DFT results

α-cristobalite SiO2(101) with 4.9 single silanols per nm², band of the O-H stretch of hydrogen-bonded OH bonded to Si (mixed with the O-H stretch of hydrogen-bonded OH bonded to Ge; the lower in wavenumber of 2 such; one mode per cell) at the reacting site before the step Ge-O-H* + HfCl4 → Ge-O-HfCl3* + HCl (earlier: GeCl4 binds at O-H and loses Cl as HCl, then H2O replaces the grafted group's Cl with OH, releasing HCl (three times)), 1.6 nm² cell | rev-vdW-DF2 (remark: such values missed their lab check in r2SCAN+rVV10) | harmonic frequency 3295 cm-1